formula, space group, case, theory, remark, result, measured
the gas-phase dissociative electron attachment e⁻ + Ni(C2H4) → Ni⁻ + C2H4, -, -, CCSD(T)//ωB97X-D3(BJ), not checked against measurements; some of this molecule's thresholds have a large triples correction, thermochemical threshold energy at 0 K 0.45 eV, -
the gas-phase dissociative ionization e⁻ + FeF2 → FeF⁺ + F + 2 e⁻, -, -, ωB97M-V//ωB97X-D3(BJ), not checked against measurements, thermochemical threshold energy at 0 K 13.88 eV, -
diffusion of the Ni vacancy along the coincidence interface of NiAl(110) with Ta-terminated WC-type TaN(0001), -, "matched at 13:20 surface cells, rotated by 16.1°, TaN strained by 1.5% and -0.6%", r²SCAN, this method missed its lab check; an idealized interface; may depend on the cell's width, "migration barrier (along [001]) 2.60 eV; migration barrier (along [1-10]) 2.60 eV; migration barrier in the easiest direction minus the bulk's -0.20 eV; migration barrier in the easiest direction minus the bulk's, plus the segregation energy -0.69 eV", -
HfF4(100) with an extra HfF4 formula unit, -, "reaction Hf(C2H5)* + 3 F* → HfF3(C2H5)(g) at the added Hf atom (originally bonded to 6 F), 1.52 nm² cell", r2SCAN+rVV10, not checked against measurements, desorption energy of the etch product 2.07 eV, -
the gas-phase dissociation GaMe(hfac)⁺ → GaMe + hfac⁺ (rearranged), -, hfac: hexafluoroacetylacetonato, ωB97M-V//ωB97X-D3(BJ), not checked against measurements, dissociation energy at 0 K 6.54 eV, -
"InGaZnO4 (amorphous, low density, 5.24 g/cm³)", -, "O atom (bonded to 1 In and 2 Ga; 2.79 Å from the defect) at an O vacancy holding one H (charge -1; as H on metal; the missing O was bonded to 2 Ga and 1 Zn; nearest metals Ga at 1.8 Å, Zn at 2.0 Å, Ga at 2.8 Å, Zn at 3.1 Å and Zn at 3.6 Å)", HSE06 on r2SCAN geometries, "such values missed their lab check; a learned potential made the glass; it may ionize in a larger cell; metals trap two of the electrons, and in HSE06 such forms are almost never as stable as charge +1", quadrupole coupling C_Q of ¹⁷O 5.31 MHz, -
atomic H adsorbed on Al/Sc-terminated Al3Sc(111) precovered with 16.4 Al per nm², -, 1.16 nm² cell, RPBE//rev-vdW-DF2, the same calculation in rev-vdW-DF2 missed its lab check on clean surfaces; the surface itself rearranges, formation energy (against H2(g)) -0.27 eV; change in adsorption energy from the clean surface (positive if weaker) 0.04 eV, -
clean Mo(110), -, "ordered monolayer of the carboxylic acid C5H10O2 (R-COOH → RCOO* + ½ H2, R = butyl), 4.09 molecules per nm², 2 per cell", rev-vdW-DF2, "this kind of calculation missed its lab check; such tilts were far too large; a carboxylate has bent over, and binds through its carbon too", mean tilt of the tails from the surface normal 51.5 degrees, -
Ru(30-31) surface, "P6_3/mmc, #194", "unreconstructed, terrace ending in a close pair of planes, vicinal to (10-10), lowest-energy edge termination in PBEsol, whose least coordinated atom is Ru with 8 neighbours", RPBE on rescaled PBEsol geometries, not checked against measurements, work function 4.63 eV, "Ru (hexagonal close packed, P63/mmc): work function 4.71 eV"
Sn on In's site beside a vacancy of Se in free-standing monolayer InSe, -, -, r2SCAN+rVV10 with spin–orbit coupling, such values missed their lab check, transition level above valence band (+2/+1) -0.87 eV; transition level below conduction band (+2/+1) 2.92 eV; transition level relative to the vacuum level (+2/+1) -7.11 eV; transition level above valence band (+1/0) 0.90 eV; transition level below conduction band (+1/0) 1.15 eV; transition level relative to the vacuum level (+1/0) -5.34 eV, -
"θ-TaN(0001), with a full layer of NH in the places of the next N", -, "reaction N-H* + HfCl4 → N-HfCl3* + HCl (first ligand exchange), 0.89 nm² cell", rev-vdW-DF2//r2SCAN+rVV10, not checked against measurements; its electronic state is in doubt, "adsorption energy before reaction (negative if bound) -1.11 eV; reaction energy (from the separated reactants to the separated products) -0.79 eV; reaction energy (from the separated reactants to the adsorbed products, before desorption) -1.22 eV; desorption energy of the gaseous product 0.43 eV", -
the aqueous equilibrium [Zn(H2O)6]²⁺ + CH5N ⇌ [Zn(CH5N)(H2O)5]²⁺ + H2O, -, "ligand, in any protonation state: methylamine", ωB97M-V/SMD//B3LYP-D4 with no outer waters, this method missed its lab check; the method's mean absolute error on like measurements is 8.1 log units, log10 of the binding constant at 25 °C 3.5; standard Gibbs energy of reaction at 25 °C -19.8 kJ/mol, -
gas-phase ion-pair formation e⁻ + SbH2(vinyl) → SbH(vinyl)⁺ + H⁻ + e⁻, -, -, ωB97M-V//ωB97X-D3(BJ), not checked against measurements, thermochemical threshold energy at 0 K 9.73 eV, -
non-crystalline In2O3, -, "O atom (bonded to 3 In at 2.12 to 2.13 Å), defect-free, quenched sample 4", r²SCAN, such values missed their lab check; a learned potential made the glass, quadrupole coupling C_Q of ¹⁷O 2.62 MHz; field-gradient asymmetry η 0.44, -
polar-oriented GaN with Si3N4 overlayers, -, N atom (bonded to 2 Si at 1.61 to 1.64 Å with an angle of 142°; 2.7 Å from the defect's centre; 3.5 Å into the amorphous Si3N4 from the interface at the Ga face (0001) of GaN) at an N vacancy (charge 0; spin moment 1 μB; 5.1 Å into the amorphous Si3N4 from the interface at the Ga face (0001) of GaN) in a stack, r2SCAN ΔSCF on HSE06 geometries, atoms' shifts narrowly missed their lab check; one small model of the interface; the mean of any spin-split line; includes a wider rearrangement of the stack; atoms move off their sites; includes this model's interface dipole, core-level N 1s binding-energy shift (relative to the mean line inside the GaN without the defect) -1.82 eV, -
amorphous InGaZnO_x (In/Ga/Zn molar ratio 2/1/2), -, "O atom (neighbours Ga at 1.85 Å (which has 4 O), Ga at 1.87 Å (4 O), Zn at 2.09 Å (3 O); 3.16 Å from the defect) at an O vacancy (charge 0; the missing O was bonded to 1 In, 1 Ga and 2 Zn; nearest metals Zn at 1.6 Å, Ga at 1.8 Å, Zn at 1.8 Å, In at 2.9 Å and Zn at 3.4 Å)", LAK with a full core hole on r2SCAN geometries, such values missed their lab check; a learned potential made the glass, shift of the onset of the O K-edge absorption (relative to the same atom without the defect) -0.36 eV; shift of the centroid of the O K-edge absorption (relative to the same atom without the defect) 0.00 eV, -
one tin adatom on unsupported graphene with a 555–777 reconstructed divacancy, -, "where it lands, in a periodic sheet of 70 atoms", r2SCAN+rVV10, -, work function (on the atom's side) 3.83 eV, -
NH2- and NH-terminated a-Si3N4 (rearranged structure), -, "one impact of a neutral 15 eV Ar atom, incident along the normal, aimed at a point 0.1 Å from the highest Si atom, on a line that passes 0.60 Å from H 0.7 Å above the top and 0.66 Å from N at the top, slab at 0 K", r2SCAN molecular dynamics, "one trajectory, not a mean; a learned potential made the glass", "greatest depth of the Ar (below the host's highest atom, negative above it) -0.14 Å; closest approach of the projectile to any H atom 1.72 Å; closest approach of the projectile to any N atom 1.92 Å; closest approach of the projectile to any Si atom 2.43 Å", -
Si(110) slab with one H adsorbed on each Si atom of the top layer, -, "reaction Si-H* + BCl3 → Si-BCl2* + HCl, 1.25 nm² cell, gas at 10 Pa", transition-state theory on rev-vdW-DF2//r2SCAN+rVV10, this method missed its lab check on sticking probabilities; with estimated vibrations, log10 of the rate constant of the reaction from the adsorbed state in s⁻¹ (250 °C) -5.7, -
bare Cu(111), -, "pentakis(dimethylamido)tantalum adsorbed on a full inhibitor layer of acetic acid (bound by AcOH → C2H3O2* + ½ H2; 6.7 per nm²), 1.48 nm² cell, gas at 10 Pa", transition-state theory on r2SCAN+rVV10, not checked against measurements; with estimated vibrations, "log10 of the equilibrium fractional coverage by the intact molecule, ignoring reactions (250 °C) -10.9", -
the bcc W(110) / 7 atomic planes of N-terminated rock-salt TiN(111) / bcc Mo(110) junction, -, "listed from the bottom up, matched at 10:9:10 surface cells, strained by up to 1.1%, close-packed rows parallel", r²SCAN, this method missed its lab check; an idealized interface, work of adhesion (between the lower W and the TiN) 4.52 J/m²; work of adhesion (between the TiN and the upper Mo) 4.59 J/m², -
"PF3(ads) on CoAl(110), mixed Al–Co termination", -, 0.91 nm² cell, rev-vdW-DF2, "not checked against measurements; at best metastable in rev-vdW-DF2; a forced packing, past saturation", mean adsorption energy per adsorbate (negative if bound) (7.7 per nm²) -0.35 eV, -
hydrogenated a-SiCN containing 39 atom % H (Si36N22C28H54 supercell), -, "reaction Si-N + CH3OH → Si-OCH3 + H-N of one molecule with one Si-N bond, at one 1.72 Å bond picked as typical, with the attacked Si bonded to 2 N and 2 C, and the leaving N to 3 Si at angles of 113° and 121° to the bond", PBE0-D3(BJ) on r2SCAN+rVV10 geometries, the glass is a bond-switching model; the attacked bond doesn't fully break, calculated gap of the cell at Γ (at the transition state) 5.48 eV; calculated gap of the cell at Γ (in the product) 5.38 eV, -
otherwise clean Ge(001)-2×1, -, "reaction H* + H* → H2(g) (recombinative desorption) at neighbouring atoms of two dimers in one row (Ge-H and Ge-H), 2.56 nm² cell", rev-vdW-DF2//r2SCAN+rVV10, r2SCAN+rVV10 missed its lab check on barriers, activation barrier 1.26 eV; reverse barrier (from the adsorbed products) 0.69 eV, -